Calculated properties

copper tantalum oxide (Cu2Ta4O11) (C2/c), (10-1)-oriented surface by r2SCAN+U => surface energy 1.11 J/m²
zirconium niobium nitride (ZrNbN2) (P63/mmc), (10-11)-oriented surface by r2SCAN => surface energy 1.81 J/m²
Fe2CoGa (F-43m), (110) surface by r2SCAN => surface energy 1.95 J/m²
Sc3S4 (I4/mmm), (100) surface by r2SCAN => surface energy 0.52 J/m²
Heusler AlVFe2, (110)-oriented surface, spin-restricted by r2SCAN => surface energy 3.30 J/m²
Pb4AsP3 (P-3), (0001) surface by r2SCAN+rVV10 => surface energy 0.19 J/m²
rubidium calcium fluoride (Rb6CaF8) (Fm-3m), (100)-oriented surface by r2SCAN => surface energy 0.23 J/m²
titanium cobalt tin selenide (Ti2Co2SnSe) (P-4m2), (112)-oriented surface, spin-restricted by r2SCAN => surface energy 1.82 J/m²
Ca-Mg-Cu-Zn compound Ca2Mg2Cu6Zn9 (R-3m), (02-21)-oriented surface by r2SCAN => surface energy 1.18 J/m²
Al2GeTe (I-42d), (110)-oriented surface by r2SCAN+rVV10 => surface energy 0.79 J/m²
Be2GeSiN4 (Pmc21), (110)-oriented surface by r2SCAN => surface energy 2.71 J/m²
Mg-Pd-Sn compound Mg8Pd9Sn8 (F-43m), (100)-oriented surface by r2SCAN => surface energy 1.10 J/m²
lanthanum gallium garnet (C2), (22-1)-oriented surface by r2SCAN => surface energy 0.79 J/m²
calcium arsenate (P21/c), (010)-oriented surface by r2SCAN => surface energy 0.57 J/m²
Hf3GeO8 (I-42m), (100)-oriented surface by r2SCAN => surface energy 1.68 J/m²
W3N (R-3c), (20-25) surface by r2SCAN => surface energy 2.83 J/m²